## CrNbO4 (P2/c)
r2SCAN+U results
maximum spin moment within an atomic sphere: 2.43 μB